Computed values

* Mo(CH2CHCHCH2)3/Mo(110) adsorption system: detailed balance with unit sticking on RPBE//rev-vdW-DF2 (remark: the same calculation in rev-vdW-DF2 missed its lab check on binding energies; some starts fell apart, so it may be short-lived) log10 of the desorption rate constant in s⁻¹ (200 °C) -16.6, log10 of the desorption rate constant in s⁻¹ (300 °C) -10.4, log10 of the desorption rate constant in s⁻¹ (400 °C) -6.1
* Si-terminated TiSi(210) (lattice constants b < c < a) with adsorbed SiCl3I: detailed balance with unit sticking on r2SCAN+rVV10//rev-vdW-DF2 (remark: the same calculation in rev-vdW-DF2 missed its lab check on binding energies) log10 of the desorption rate constant in s⁻¹ (200 °C) 8.4, log10 of the desorption rate constant in s⁻¹ (300 °C) 9.8, log10 of the desorption rate constant in s⁻¹ (400 °C) 10.7
* SiH3Br(ads) on hex. MoSi2(10-11) (Si-term.): detailed balance with unit sticking on rev-vdW-DF2 (remark: this method missed its lab check on binding energies) log10 of the desorption rate constant in s⁻¹ (200 °C) 11.6, log10 of the desorption rate constant in s⁻¹ (300 °C) 12.1, log10 of the desorption rate constant in s⁻¹ (400 °C) 12.5
* ZnCl2 adsorbed on Ru(0001): detailed balance with unit sticking on RPBE//rev-vdW-DF2 (remark: the same calculation in rev-vdW-DF2 missed its lab check on binding energies; some starts fell apart, so it may be short-lived) log10 of the desorption rate constant in s⁻¹ (200 °C) 7.2, log10 of the desorption rate constant in s⁻¹ (300 °C) 8.5, log10 of the desorption rate constant in s⁻¹ (400 °C) 9.4
* AlH2(iPr-amd) adsorbed on Al/Co-terminated CoAl(110), iPr-amd: N,N'-diisopropylacetamidinate: detailed balance with unit sticking on r2SCAN+rVV10//rev-vdW-DF2 (remark: the same calculation in rev-vdW-DF2 missed its lab check on binding energies; the slab's lower magnetic state isn't used) log10 of the desorption rate constant in s⁻¹ (200 °C) -28.4, log10 of the desorption rate constant in s⁻¹ (300 °C) -20.3, log10 of the desorption rate constant in s⁻¹ (400 °C) -14.6
* Al/Rh-terminated RhAl(110) with adsorbed HCHO: detailed balance with unit sticking on rev-vdW-DF2 (remark: this method missed its lab check on binding energies) log10 of the desorption rate constant in s⁻¹ (200 °C) 5.0, log10 of the desorption rate constant in s⁻¹ (300 °C) 7.1, log10 of the desorption rate constant in s⁻¹ (400 °C) 8.6
* cyclo[CH2CH2CH2CH2CH2] adsorbed on Rh(111): detailed balance with unit sticking on optB88-vdW//rev-vdW-DF2 (remark: the same calculation in rev-vdW-DF2 missed its lab check on binding energies) log10 of the desorption rate constant in s⁻¹ (200 °C) 8.4, log10 of the desorption rate constant in s⁻¹ (300 °C) 9.7, log10 of the desorption rate constant in s⁻¹ (400 °C) 10.6
* SiHF3/W(110) adsorption system: detailed balance with unit sticking on r2SCAN+rVV10//rev-vdW-DF2 (remark: the same calculation in rev-vdW-DF2 missed its lab check on binding energies; some starts fell apart, so it may be short-lived) log10 of the desorption rate constant in s⁻¹ (200 °C) 12.2, log10 of the desorption rate constant in s⁻¹ (300 °C) 12.6, log10 of the desorption rate constant in s⁻¹ (400 °C) 12.8
* SiF3I on Ni-terminated δ-Ni2Si(100), axes b < a < c: detailed balance with unit sticking on optB88-vdW//rev-vdW-DF2 (remark: the same calculation in rev-vdW-DF2 missed its lab check on binding energies) log10 of the desorption rate constant in s⁻¹ (200 °C) 8.0, log10 of the desorption rate constant in s⁻¹ (300 °C) 9.3, log10 of the desorption rate constant in s⁻¹ (400 °C) 10.3
* CH3NCH2 adsorbed on Ni/Si-terminated NiSi(111): detailed balance with unit sticking on RPBE//rev-vdW-DF2 (remark: the same calculation in rev-vdW-DF2 missed its lab check on binding energies) log10 of the desorption rate constant in s⁻¹ (200 °C) 3.5, log10 of the desorption rate constant in s⁻¹ (300 °C) 6.0, log10 of the desorption rate constant in s⁻¹ (400 °C) 7.8
* Al(C2H5)2(EtCp) adsorbed on Al/Ir-terminated IrAl(110): detailed balance with unit sticking on r2SCAN+rVV10//rev-vdW-DF2 (remark: the same calculation in rev-vdW-DF2 missed its lab check on binding energies) log10 of the desorption rate constant in s⁻¹ (200 °C) -20.2, log10 of the desorption rate constant in s⁻¹ (300 °C) -12.9, log10 of the desorption rate constant in s⁻¹ (400 °C) -7.8
* Co/Si-terminated CoSi(100) with adsorbed NO: detailed balance with unit sticking on rev-vdW-DF2 (remark: this method missed its lab check on binding energies) log10 of the desorption rate constant in s⁻¹ (200 °C) -10.1, log10 of the desorption rate constant in s⁻¹ (300 °C) -5.6, log10 of the desorption rate constant in s⁻¹ (400 °C) -2.5
* TiI4 adsorbed on the Al-terminated Al3Ti(110) surface: detailed balance with unit sticking on rev-vdW-DF2 (remark: this method missed its lab check on binding energies) log10 of the desorption rate constant in s⁻¹ (200 °C) -7.6, log10 of the desorption rate constant in s⁻¹ (300 °C) -3.3, log10 of the desorption rate constant in s⁻¹ (400 °C) -0.3
* N2 adsorbed on the Si-terminated NbSi2(10-12) surface: detailed balance with unit sticking on rev-vdW-DF2 (remark: this method missed its lab check on binding energies) log10 of the desorption rate constant in s⁻¹ (200 °C) 11.2, log10 of the desorption rate constant in s⁻¹ (300 °C) 11.8, log10 of the desorption rate constant in s⁻¹ (400 °C) 12.3
* AlH3 adsorbed on Cu(111): detailed balance with unit sticking on r2SCAN+rVV10//rev-vdW-DF2 (remark: the same calculation in rev-vdW-DF2 missed its lab check on binding energies; some starts fell apart, so it may be short-lived) log10 of the desorption rate constant in s⁻¹ (200 °C) -7.2, log10 of the desorption rate constant in s⁻¹ (300 °C) -3.1, log10 of the desorption rate constant in s⁻¹ (400 °C) -0.3
* SiI2 adsorbed on Si/Ti-terminated C54-TiSi2(131) (axes a < b < c): detailed balance with unit sticking on r2SCAN+rVV10//rev-vdW-DF2 (remark: the same calculation in rev-vdW-DF2 missed its lab check on binding energies; some starts fell apart, so it may be short-lived) log10 of the desorption rate constant in s⁻¹ (200 °C) -17.6, log10 of the desorption rate constant in s⁻¹ (300 °C) -11.5, log10 of the desorption rate constant in s⁻¹ (400 °C) -7.3